Computed values

tetragonal Al₄PtRh₃ in P4/mmm, tetragonal | hybrid DFT (HSE06) | N(E) within ~0.4 eV of E_F 0.222 states/eV per atom
orthorhombic GaIn₄P₃As₂ in Imm2, orthorhombic | PET-OMAD-S (machine-learned potential) | V/N 25 Å3/atom